Calculated properties

orthorhombic Al3P2As (Pmn21, No. 31)
functional: PET-OMAD-S (machine-learned potential)
Debye temperature from elastic constants: 451.6 K

Cs3Na3P2 (R-3m)
functional: DFT (PBEsol)
Debye temperature from elastic constants: 123.2 K